DFT results

We ran r2SCAN meta-GGA on the Al4Ni3Pt (110) surface in P4/mmm, No. 123 (without spin polarization) and found that its workfunction is 4.87 eV.
We ran r2SCAN meta-GGA on the Ag4Au4Ba3 (114) surface in Immm, No. 71 and found that its workfunction is 3.00 eV.
We ran r2SCAN meta-GGA on the Ge3Nb4Ta (211) surface in I4/mcm, No. 140 and found that its workfunction is 4.29 eV.
We ran DFT (PBEsol) on the Sn2Ti5 (112) surface in C2/m, No. 12 and found that its workfunction is 4.32 eV.
We ran r2SCAN meta-GGA on the Ca3Pd2Zn9 (031) surface in Immm, No. 71 and found that its workfunction is 3.34 eV.
When the SbSc2Sn (10-14) surface in R-3m, No. 166 is calculated with r2SCAN meta-GGA, the workfunction is 4.38 eV.
When the AlCo4Fe (310) surface in C2/m, No. 12 is calculated with r2SCAN meta-GGA, the workfunction is 4.76 eV.
We ran DFT (PBEsol) on the Cu2InSr2 (001) surface in Immm, No. 71 and found that its workfunction is 2.21 eV.
We ran r2SCAN meta-GGA on the SeSiY2 (001) surface in I41/amd, No. 141 and found that its workfunction is 3.82 eV.
We ran r2SCAN meta-GGA on the N5TaTi4 (001) surface in I4/m, No. 87 and found that its workfunction is 2.78 eV.
When the N5Sc4Ta (010) surface in Immm, No. 71 is calculated with r2SCAN meta-GGA, the workfunction is 2.14 eV.
When the (211) surface of Ca3ZnO in Pm-3m is calculated with r2SCAN meta-GGA, the workfunction is 2.79 eV.
When the NY2 (01-11) surface in P-3m1, No. 164 is calculated with r2SCAN+rVV10, the workfunction is 3.07 eV.
When the (111) surface of Sc2NiAs in P21/m is calculated with r2SCAN+rVV10, the workfunction is 3.68 eV.
We ran r2SCAN meta-GGA on the (10-12) surface of dhcp Pr in P63/mmc and found that its workfunction is 2.92 eV. As measured, Pr (hexagonal, P63/mmc) has a work function of 2.7 eV (photoelectric).
We ran r2SCAN meta-GGA on the Co3Fe2 (110) surface in I4/mmm, No. 139 and found that its workfunction is 4.89 eV.
When the HfRbSe2 (10-12) surface in P-3m1, No. 164 is calculated with r2SCAN+rVV10, the workfunction is 2.25 eV.
We ran r2SCAN meta-GGA on the HoMn2 (10-10) surface in P63/mmc, No. 194 and found that its workfunction is 3.43 eV.
We ran r2SCAN meta-GGA on the B2C5Th4 (310) surface in C2/m, No. 12 and found that its workfunction is 2.58 eV.
When the ordered YMg0.5Zn1.5 (11-20) surface in P-3m1, No. 164 is calculated with r2SCAN meta-GGA, the workfunction is 3.75 eV.
When the Al2NbTi3 (10-12) surface in P-3m1, No. 164 is calculated with r2SCAN+rVV10, the workfunction is 4.37 eV.
When the BaBi2Cd (114) surface in I4/mmm, No. 139 is calculated with r2SCAN meta-GGA, the workfunction is 3.47 eV.
We ran r2SCAN+rVV10 on the (102) surface of KAu3In4 in P4/mmm and found that its workfunction is 3.78 eV.
We ran r2SCAN meta-GGA on the B4CrNd (211) surface in Pbam, No. 55 and found that its workfunction is 3.67 eV.